Simulation summary

At the r2SCAN+rVV10 level, one Se atom on free-standing monolayer 1H-MoS2 with two S vacancies, one in each face and as close as they can be (activated complex for permeation) (remark: bonds of the sheet break open) shows a total spin magnetic moment of 2 Bohr magnetons.
According to ωB97M-V/C-PCM//B3LYP-D4, Si-N bond breaking by HF2⁻(aq) in SiCN modeled as a SiF3-NHCH3 cluster (associative attack at 1 molar etchant, with 3 more water molecules included explicitly) (remark: this method missed its lab check) has a Gibbs free energy of the reactant complex relative to the separated reactants at 25 °C of 32.4 kJ mol⁻¹, a ΔG for forming the first intermediate, an adduct, from the separate reactants at 25 °C of -15.6 kJ mol⁻¹, a Gibbs free energy of TS2 (2 H transfers) relative to the separated reactants at 25 °C of 1.1 kJ mol⁻¹, a G_rel of intermediate 2 (adduct, 25 °C, reference: reactants at infinite separation) of -42.9 kJ mol⁻¹, a relative Gibbs energy of the third transition state (Si-F bond formation, 25 °C, separated reactants = 0) of -29.2 kJ mol⁻¹ and a Gibbs free energy of the third intermediate (adduct) relative to the separated reactants at 25 °C of -104.6 kJ mol⁻¹.
At the rev-vdW-DF2 level, the reaction CF4* → CF3* + F* on Pt(111) (remark: the program warned about an electronic state) shows a r(F···C) of the scissile bond in the transition structure of 2.13 Å, an absolute value of the transition-state imaginary frequency, frozen slab of 245 cm^-1, a total net Bader charge of the adsorbed species in the TS geometry of -0.34 e and a ΔE_ZPE‡ for the forward reaction of -0.08 eV.
According to r2SCAN, an In atom (bonded to 6 O; 3.64 Å from the defect) at interstitial H (charge -1; as H on metal; nearest metals Ga at 1.7 Å, In at 2.1 Å, In at 2.1 Å, In at 2.9 Å and Ga at 3.2 Å) in amorphous multicomponent oxide with In, Ga and Zn cations in a mole ratio of 3:2:1 (remark: not checked against measurements; a learned potential made the glass; usually not the lowest form at this charge; without the cell's charged background, about 0.2 eV higher per unit of positive charge; with the core hole its sign may differ) has an initial-state chemical shift of the In 1s binding energy from its mean in the defect-free film of 0.16 eV and an initial-state In 1s core-level binding energy shift relative to the same atom in the defect-free structure of -0.05 eV.
According to HSE06, a nearest-neighbor Mg_Hf–C_O pair in monoclinic HfO2 (P21/c) (charge 0, spin 1, on the O site with 3 Hf at a mean 2.08 Å, about C1 symmetry, nucleus: Hf with 6 O at 2.03 to 2.28 Å and 1 C at 2.47 Å, 2.47 Å from the atom with the most spin) (remark: the ground state is unsure; the isotropic part lacks core polarization) has an isotropic hyperfine coupling constant of ¹⁷⁷Hf of 49.3 MHz and a ¹⁷⁷Hf dipolar HFC A_dip (A∥ = A_iso + 2A_dip) of 4.76 MHz.
At the r2SCAN level, an O atom (bonded to 2 Ga and 1 Zn; 3.74 Å from the defect) at an O vacancy (charge +2; the missing O was bonded to 2 In and 2 Zn; nearest metals In at 2.4 Å, In at 2.4 Å, Zn at 2.6 Å, Zn at 3.4 Å and Zn at 3.5 Å) in amorphous multicomponent oxide with In, Ga and Zn cations in a mole ratio of 2:1:3 (remark: not checked against measurements; a learned potential made the glass; without the cell's charged background, about 0.2 eV higher per unit of positive charge; with the core hole its sign may differ) shows an initial-state chemical shift of the O 1s binding energy from its mean in the defect-free film of -0.10 eV and an initial-state O 1s core-level binding energy shift relative to the same atom in the defect-free structure of 0.16 eV.
According to rev-vdW-DF2//r2SCAN+rVV10, the reaction HF(g) → HF(surface, split or whole) on 4.5 nm⁻² HF adsorbed on β-Si3N4(10-10) with 4.5 nm⁻² NH2 and 4.5 nm⁻² NH (1.32 nm² slab cell) (remark: not checked against measurements) has a mean ΔE_rxn from zero up to this coverage of -1.43 eV and an interval-averaged reaction energy (coverage from 3.0/nm² to the current coverage) of -1.37 eV.
At the r2SCAN+rVV10 level, the reaction Zr-O + H2 → Zr-H + H-O of one molecule with one Zr-O bond in Zr2Al2O7 (amorphous) (product, typical 2.21 Å bond, attacked Zr [7 O], leaving O [2 Al, 1 Zr, 97° and 139° to the bond]) (remark: a learned potential made the glass; other bonds change too; the attacked bond doesn't fully break) shows a Zr–O distance for the scissile bond (attacked to departing atom) of 2.35 Å, a distance between the attacked Zr and the attacking H of the molecule of 1.97 Å, a distance d(H–H) between the molecule's attacking atom and the atom being transferred of 3.42 Å and a distance between the leaving O and the transferred H of 0.98 Å.
According to HSE06, a near-interface V_P-F defect in an Al2O3/In-terminated InP(001) stack (InP side, 2.0 Å from interface 1, i.e. the upper (001) face of InP with cation termination meeting Al2O3) (remark: one site in one model; its depth differs with its charge) has a net spin magnetic moment in charge state +1 of 1 Bohr magnetons, a length of the shortest bond formed by the F atom, with In, charge state +1 of 2.194 Å, an IAO partial charge on F (charge state +1) of -0.55 e and a largest Hirshfeld atomic magnetic moment, on P, in charge state +1 of 0.68 Bohr magnetons.
At the r2SCAN molecular dynamics level, the Te PKA in Sb2Te3 (tetradymite structure, PKA bonded to 6 Sb, 140-atom supercell at 0 K, r2SCAN+rVV10 lattice constants, recoil direction [0.09 0.91 -1 -0.23], 41° off the nearest bond direction, impact parameter 0.9 Å to the Te atom 4.3 Å ahead) (remark: not checked against measurements) shows a total formation energy of the relaxed defects left by a recoil of 17.2 eV of 3.41 eV.
According to HSE06 ΔSCF on r2SCAN+rVV10 geometries, a C atom (in C5H7O2; bonded to H and 2 C) of reacted acetylacetone (enol) (split into C5H7O2 (on In) and H (on O)) on fluorinated bixbyite In2O3(111), with 3.4 bridging F per nm² (coverage 0.56 per nm²) (remark: not checked against measurements; other products may be lower) has a ΔBE(C 1s) vs. C bonded to H and 2 C in Hacac(g) of -0.61 eV.
According to harmonic transition-state theory on r2SCAN+rVV10//rev-vdW-DF2, the reaction Si2H6* → 2 SiH3* on Ru/Si-terminated CsCl-type RuSi(110) precovered with 2.1 tmm per nm² (0.97 nm² cell, tmm: trimethylenemethane) (remark: the same calculation in rev-vdW-DF2 missed its lab check on clean surfaces' barriers) has a log10 of the reverse rate coefficient in s⁻¹ per surface site at 300 °C, for unit coverages of the reacting species of 0.1 and a log10 of the reactive uptake coefficient at 300 °C, excluding site blocking by the layer of 0.0.
According to r2SCAN+rVV10, one B atom on free-standing monolayer 1H-WSe2 with two Se vacancies, one in each face and as close as they can be (at its landing spot on the sheet) (remark: bonds of the sheet break open) has a distance d from the membrane midplane of 0.80 Å, a QTAIM charge of B of -0.64 e, a m_B within the PAW augmentation sphere of 0.05 Bohr magnetons, a nearest-neighbor distance from guest B to sheet W of 2.02 Å, a maximum displacement of the membrane atoms of 0.33 Å and a total spin magnetic moment of 1 Bohr magnetons.
According to r2SCAN+rVV10, a surface Al atom (bonded to 3 O, and to F of the adsorbate; 0.4 Å above the adsorbate-free surface's top heavy atom) beside intact adsorbed SiF2 on bare, unpassivated (0001) surface of the α polymorph of Al2O3 (coverage = 0.73/nm2) (remark: partly dissociated, with a bond stretched by over 18%; at best metastable, as a reacted form is lower) has a distance from Al to its nearest bonded O neighbour of 1.70 Å, an Al-O bond length (max) of 1.81 Å and a substrate–adsorbate bond distance d(Al–F) of 1.81 Å.
According to rev-vdW-DF2, COOH on the Rh(211) surface at a hexafluoroacetylacetonate precoverage of 1.7 nm⁻² (1.78 nm² cell, hfac: hexafluoroacetylacetonate) (remark: the layer has a lower arrangement that the search missed; the search may have missed a lower arrangement of the layer) has a q_ads (Bader) of -0.17 e, a work-function difference between the surface with and without the adsorbate of 0.05 eV and a top harmonic vibrational frequency of the adsorbed species of 3340 cm^-1.
At the transition-state theory on r2SCAN+rVV10 with RPBE's prefactor level, one Ti adatom at the triangular-microfaceted B step of the Co(0001) surface (remark: this method missed its lab check on barriers; the search for paths was incomplete; the prefactor is assumed, and may be tenfold off) shows a k_hop,down per path (T = 25 °C) of 1.5e+06 s⁻¹, a k_hop,down per path (T = 100 °C) of 2.7e+07 s⁻¹, a k_hop,down per path (T = 250 °C) of 7.3e+08 s⁻¹ and a k_hop,down per path (T = 400 °C) of 4.6e+09 s⁻¹.